Q: What does HSE06 hybrid DFT give for γ-Si<sub>3</sub>N<sub>4</sub>?
A: The lattice parameter a is 7.711 Å, the crystal density is 4.064 g/cm³, the average nearest-neighbor distance is 1.799 Å and the average distance from Si to its 4 nearest neighbors is 1.838 Å.
Experimentally, it has a = 7.8 Å (γ, powder, X-ray diffraction) and a density of 4.03 g/cm³ (γ, spinel).

Q: What does r2SCAN meta-GGA give for Pb<sub>5</sub>SSe<sub>2</sub>Te<sub>2</sub> in No. 160?
A: The lattice parameter a is 4.440 Å, the length of lattice vector c is 54.31 Å, the crystal density is 7.957 g/cm³ and the average nearest-neighbor distance is 3.115 Å.